Simulation summary

1. SnSiO4 [P-421m]: PBE ε(0) 17.3